* gaseous AuS, name: gold monosulfide: binary-encounter-Bethe (BEB) theory on Hartree-Fock orbitals with an ωB97M-V threshold (remark: not checked against measurements; Hartree-Fock's electronic state may differ from DFT's) total EI cross section (10 eV) 0.178 Å², total EI cross section (12 eV) 0.900 Å², total EI cross section (15 eV) 2.17 Å², total EI cross section (20 eV) 4.42 Å², total EI cross section (30 eV) 7.20 Å², total EI cross section (50 eV) 9.23 Å²
* gaseous Y(NH2)3, name: triamidoyttrium: binary-encounter-Bethe (BEB) theory on Hartree-Fock orbitals with an ωB97M-V threshold (remark: not checked against measurements; Hartree-Fock's electronic state may differ from DFT's) total EI cross section (10 eV) 0.255 Å², total EI cross section (12 eV) 1.12 Å², total EI cross section (15 eV) 2.65 Å², total EI cross section (20 eV) 5.37 Å², total EI cross section (30 eV) 8.87 Å², total EI cross section (50 eV) 11.9 Å²
* gaseous RhMeCl, name: chloro(methyl)rhodium: binary-encounter-Bethe (BEB) theory on Hartree-Fock orbitals with an ωB97M-V threshold (remark: not checked against measurements; Hartree-Fock's electronic state may differ from DFT's) total EI cross section (10 eV) 0.158 Å², total EI cross section (12 eV) 0.755 Å², total EI cross section (15 eV) 2.25 Å², total EI cross section (20 eV) 4.95 Å², total EI cross section (30 eV) 8.50 Å², total EI cross section (50 eV) 11.4 Å²
* gaseous B(OiPr)3, name: triisopropoxyborane: binary-encounter-Bethe (BEB) theory on Hartree-Fock orbitals with an ωB97M-V threshold (remark: not checked against measurements) total EI cross section (10 eV) 0.00827 Å², total EI cross section (12 eV) 0.404 Å², total EI cross section (15 eV) 2.06 Å², total EI cross section (20 eV) 7.96 Å², total EI cross section (30 eV) 17.6 Å², total EI cross section (50 eV) 26.5 Å²
* gaseous SnHCl2, name: dichlorohydridotin: binary-encounter-Bethe (BEB) theory on Hartree-Fock orbitals with an ωB97M-V threshold (remark: not checked against measurements) total EI cross section (10 eV) 0.0922 Å², total EI cross section (12 eV) 0.329 Å², total EI cross section (15 eV) 1.65 Å², total EI cross section (20 eV) 4.38 Å², total EI cross section (30 eV) 7.76 Å², total EI cross section (50 eV) 10.1 Å²
* gaseous NHiPr, name: isopropylaminyl radical: binary-encounter-Bethe (BEB) theory on Hartree-Fock orbitals with an ωB97M-V threshold (remark: not checked against measurements; its ionization threshold is unsure) total EI cross section (10 eV) 0.00465 Å², total EI cross section (12 eV) 0.126 Å², total EI cross section (15 eV) 0.745 Å², total EI cross section (20 eV) 2.80 Å², total EI cross section (30 eV) 6.11 Å², total EI cross section (50 eV) 9.07 Å²
* gaseous SeCl(OiPr), name: chloro(isopropoxo)selenium: binary-encounter-Bethe (BEB) theory on Hartree-Fock orbitals with an ωB97M-V threshold (remark: not checked against measurements) total EI cross section (10 eV) 0.262 Å², total EI cross section (12 eV) 0.694 Å², total EI cross section (15 eV) 1.98 Å², total EI cross section (20 eV) 5.43 Å², total EI cross section (30 eV) 10.5 Å², total EI cross section (50 eV) 14.9 Å²
* gaseous AlMe2(dmp), name: (3-dimethylaminopropyl)dimethylaluminium: binary-encounter-Bethe (BEB) theory on Hartree-Fock orbitals with an ωB97M-V threshold (remark: not checked against measurements) total EI cross section (10 eV) 0.339 Å², total EI cross section (12 eV) 1.11 Å², total EI cross section (15 eV) 3.25 Å², total EI cross section (20 eV) 8.56 Å², total EI cross section (30 eV) 16.4 Å², total EI cross section (50 eV) 22.9 Å²
* gaseous AsH2(iPr), name: isopropylarsine: binary-encounter-Bethe (BEB) theory on Hartree-Fock orbitals with an ωB97M-V threshold (remark: not checked against measurements) total EI cross section (10 eV) 0.174 Å², total EI cross section (12 eV) 0.670 Å², total EI cross section (15 eV) 2.01 Å², total EI cross section (20 eV) 4.97 Å², total EI cross section (30 eV) 9.14 Å², total EI cross section (50 eV) 12.3 Å²
* gaseous RuCl2(CO)2, name: dicarbonyldichlororuthenium: binary-encounter-Bethe (BEB) theory on Hartree-Fock orbitals with an ωB97M-V threshold (remark: not checked against measurements; Hartree-Fock's electronic state may differ from DFT's) total EI cross section (10 eV) 0.0785 Å², total EI cross section (12 eV) 0.597 Å², total EI cross section (15 eV) 2.12 Å², total EI cross section (20 eV) 5.11 Å², total EI cross section (30 eV) 9.94 Å², total EI cross section (50 eV) 14.3 Å²
* gaseous InBrI, name: bromoiodoindium: binary-encounter-Bethe (BEB) theory on Hartree-Fock orbitals with an ωB97M-V threshold (remark: not checked against measurements) total EI cross section (10 eV) 0.224 Å², total EI cross section (12 eV) 1.27 Å², total EI cross section (15 eV) 3.79 Å², total EI cross section (20 eV) 7.17 Å², total EI cross section (30 eV) 10.7 Å², total EI cross section (50 eV) 13.0 Å²
* gaseous WF4(OH), name: tetrafluoro(hydroxo)tungsten: binary-encounter-Bethe (BEB) theory on Hartree-Fock orbitals with an ωB97M-V threshold (remark: not checked against measurements; Hartree-Fock's electronic state may differ from DFT's) total EI cross section (10 eV) 0.0268 Å², total EI cross section (12 eV) 0.120 Å², total EI cross section (15 eV) 0.248 Å², total EI cross section (20 eV) 0.895 Å², total EI cross section (30 eV) 3.56 Å², total EI cross section (50 eV) 6.58 Å²
* gaseous MoF2(OH), name: difluoro(hydroxo)molybdenum: binary-encounter-Bethe (BEB) theory on Hartree-Fock orbitals with an ωB97M-V threshold (remark: not checked against measurements; Hartree-Fock's electronic state may differ from DFT's) total EI cross section (10 eV) 0.0383 Å², total EI cross section (12 eV) 0.166 Å², total EI cross section (15 eV) 0.519 Å², total EI cross section (20 eV) 1.65 Å², total EI cross section (30 eV) 4.01 Å², total EI cross section (50 eV) 6.33 Å²
* gaseous SeMeCl, name: chloro(methyl)selenium: binary-encounter-Bethe (BEB) theory on Hartree-Fock orbitals with an ωB97M-V threshold (remark: not checked against measurements) total EI cross section (10 eV) 0.272 Å², total EI cross section (12 eV) 0.773 Å², total EI cross section (15 eV) 1.97 Å², total EI cross section (20 eV) 4.39 Å², total EI cross section (30 eV) 7.56 Å², total EI cross section (50 eV) 9.94 Å²
* gaseous SiPhF2, name: difluoro(phenyl)silicon: binary-encounter-Bethe (BEB) theory on Hartree-Fock orbitals with an ωB97M-V threshold (remark: not checked against measurements) total EI cross section (10 eV) 0.201 Å², total EI cross section (12 eV) 0.921 Å², total EI cross section (15 eV) 2.18 Å², total EI cross section (20 eV) 4.93 Å², total EI cross section (30 eV) 9.93 Å², total EI cross section (50 eV) 14.5 Å²
* gaseous NbFCl, name: chlorofluoroniobium: binary-encounter-Bethe (BEB) theory on Hartree-Fock orbitals with an ωB97M-V threshold (remark: not checked against measurements; Hartree-Fock's electronic state may differ from DFT's) total EI cross section (10 eV) 0.229 Å², total EI cross section (12 eV) 0.580 Å², total EI cross section (15 eV) 1.62 Å², total EI cross section (20 eV) 3.53 Å², total EI cross section (30 eV) 6.08 Å², total EI cross section (50 eV) 8.07 Å²
* gaseous AuCl(PMe3), name: chloro(trimethylphosphine)gold: binary-encounter-Bethe (BEB) theory on Hartree-Fock orbitals with an ωB97M-V threshold (remark: not checked against measurements; Hartree-Fock's electronic state may differ from DFT's) total EI cross section (10 eV) 0.330 Å², total EI cross section (12 eV) 1.41 Å², total EI cross section (15 eV) 3.49 Å², total EI cross section (20 eV) 7.95 Å², total EI cross section (30 eV) 14.5 Å², total EI cross section (50 eV) 19.9 Å²
* gaseous LaCl2(OiPr), name: dichloro(isopropoxo)lanthanum: binary-encounter-Bethe (BEB) theory on Hartree-Fock orbitals with an ωB97M-V threshold (remark: not checked against measurements; Hartree-Fock's electronic state may differ from DFT's) total EI cross section (10 eV) 0.00419 Å², total EI cross section (12 eV) 0.362 Å², total EI cross section (15 eV) 2.78 Å², total EI cross section (20 eV) 7.43 Å², total EI cross section (30 eV) 13.7 Å², total EI cross section (50 eV) 19.2 Å²
* gaseous PhCOOH, name: benzoic acid: binary-encounter-Bethe (BEB) theory on Hartree-Fock orbitals with an ωB97M-V threshold (remark: not checked against measurements) total EI cross section (10 eV) 0.118 Å², total EI cross section (12 eV) 0.750 Å², total EI cross section (15 eV) 1.97 Å², total EI cross section (20 eV) 4.82 Å², total EI cross section (30 eV) 9.84 Å², total EI cross section (50 eV) 14.6 Å²
* gaseous SBr2, name: sulfur dibromide: binary-encounter-Bethe (BEB) theory on Hartree-Fock orbitals with an ωB97M-V threshold (remark: not checked against measurements) total EI cross section (10 eV) 0.146 Å², total EI cross section (12 eV) 0.613 Å², total EI cross section (15 eV) 2.22 Å², total EI cross section (20 eV) 5.16 Å², total EI cross section (30 eV) 8.60 Å², total EI cross section (50 eV) 11.0 Å²
* gaseous Ir(PF3)3, name: tris(trifluorophosphine)iridium: binary-encounter-Bethe (BEB) theory on Hartree-Fock orbitals with an ωB97M-V threshold (remark: not checked against measurements; Hartree-Fock's electronic state may differ from DFT's) total EI cross section (10 eV) 0.180 Å², total EI cross section (12 eV) 0.658 Å², total EI cross section (15 eV) 1.78 Å², total EI cross section (20 eV) 3.86 Å², total EI cross section (30 eV) 9.56 Å², total EI cross section (50 eV) 16.0 Å²
* gaseous SiBr3, name: tribromosilyl radical: binary-encounter-Bethe (BEB) theory on Hartree-Fock orbitals with an ωB97M-V threshold (remark: not checked against measurements) total EI cross section (10 eV) 0.179 Å², total EI cross section (12 eV) 0.557 Å², total EI cross section (15 eV) 2.72 Å², total EI cross section (20 eV) 6.55 Å², total EI cross section (30 eV) 11.1 Å², total EI cross section (50 eV) 14.1 Å²
* gaseous Se(SiH3)2, name: bis(silyl)selenium: binary-encounter-Bethe (BEB) theory on Hartree-Fock orbitals with an ωB97M-V threshold (remark: not checked against measurements) total EI cross section (10 eV) 0.214 Å², total EI cross section (12 eV) 0.797 Å², total EI cross section (15 eV) 2.59 Å², total EI cross section (20 eV) 5.90 Å², total EI cross section (30 eV) 10.1 Å², total EI cross section (50 eV) 12.7 Å²
* gaseous S2Cl2, name: disulfur dichloride: binary-encounter-Bethe (BEB) theory on Hartree-Fock orbitals with an ωB97M-V threshold (remark: not checked against measurements) total EI cross section (10 eV) 0.00580 Å², total EI cross section (12 eV) 0.484 Å², total EI cross section (15 eV) 1.85 Å², total EI cross section (20 eV) 4.89 Å², total EI cross section (30 eV) 8.95 Å², total EI cross section (50 eV) 12.1 Å²
* gaseous GaMe2Et, name: ethyldimethylgallium: binary-encounter-Bethe (BEB) theory on Hartree-Fock orbitals with an ωB97M-V threshold (remark: not checked against measurements) total EI cross section (10 eV) 0.136 Å², total EI cross section (12 eV) 0.652 Å², total EI cross section (15 eV) 1.84 Å², total EI cross section (20 eV) 5.30 Å², total EI cross section (30 eV) 10.1 Å², total EI cross section (50 eV) 14.0 Å²
* gaseous InMe2(CF3), name: dimethyl(trifluoromethyl)indium: binary-encounter-Bethe (BEB) theory on Hartree-Fock orbitals with an ωB97M-V threshold (remark: not checked against measurements) total EI cross section (10 eV) 0.0231 Å², total EI cross section (12 eV) 0.395 Å², total EI cross section (15 eV) 1.07 Å², total EI cross section (20 eV) 3.39 Å², total EI cross section (30 eV) 7.53 Å², total EI cross section (50 eV) 11.8 Å²
* gaseous Mo(NH2)3, name: triamidomolybdenum: binary-encounter-Bethe (BEB) theory on Hartree-Fock orbitals with an ωB97M-V threshold (remark: not checked against measurements; Hartree-Fock's electronic state may differ from DFT's) total EI cross section (10 eV) 0.216 Å², total EI cross section (12 eV) 1.01 Å², total EI cross section (15 eV) 2.49 Å², total EI cross section (20 eV) 5.26 Å², total EI cross section (30 eV) 9.05 Å², total EI cross section (50 eV) 12.2 Å²
* gaseous ReOCl, name: chlorooxorhenium: binary-encounter-Bethe (BEB) theory on Hartree-Fock orbitals with an ωB97M-V threshold (remark: not checked against measurements; Hartree-Fock's electronic state may differ from DFT's) total EI cross section (10 eV) 0.0581 Å², total EI cross section (12 eV) 0.366 Å², total EI cross section (15 eV) 1.20 Å², total EI cross section (20 eV) 3.25 Å², total EI cross section (30 eV) 6.04 Å², total EI cross section (50 eV) 8.33 Å²
* gaseous SiMe3(dmp), name: (3-dimethylaminopropyl)trimethylsilane: binary-encounter-Bethe (BEB) theory on Hartree-Fock orbitals with an ωB97M-V threshold (remark: not checked against measurements) total EI cross section (10 eV) 0.321 Å², total EI cross section (12 eV) 0.890 Å², total EI cross section (15 eV) 2.94 Å², total EI cross section (20 eV) 9.06 Å², total EI cross section (30 eV) 18.2 Å², total EI cross section (50 eV) 25.8 Å²
* gaseous WF3Cl, name: chlorotrifluorotungsten: binary-encounter-Bethe (BEB) theory on Hartree-Fock orbitals with an ωB97M-V threshold (remark: not checked against measurements; Hartree-Fock's electronic state may differ from DFT's; a ground state's spin is unsure) total EI cross section (10 eV) 0.0519 Å², total EI cross section (12 eV) 0.300 Å², total EI cross section (15 eV) 0.765 Å², total EI cross section (20 eV) 2.16 Å², total EI cross section (30 eV) 5.12 Å², total EI cross section (50 eV) 8.02 Å²
* gaseous H2NO, name: aminoxyl radical: binary-encounter-Bethe (BEB) theory on Hartree-Fock orbitals with an ωB97M-V threshold (remark: not checked against measurements) total EI cross section (10 eV) 0.0165 Å², total EI cross section (12 eV) 0.112 Å², total EI cross section (15 eV) 0.415 Å², total EI cross section (20 eV) 1.01 Å², total EI cross section (30 eV) 2.18 Å², total EI cross section (50 eV) 3.39 Å²
* gaseous FeMe2, name: dimethyliron: binary-encounter-Bethe (BEB) theory on Hartree-Fock orbitals with an ωB97M-V threshold (remark: not checked against measurements; Hartree-Fock's electronic state may differ from DFT's) total EI cross section (10 eV) 0.114 Å², total EI cross section (12 eV) 0.524 Å², total EI cross section (15 eV) 1.56 Å², total EI cross section (20 eV) 3.82 Å², total EI cross section (30 eV) 6.86 Å², total EI cross section (50 eV) 9.24 Å²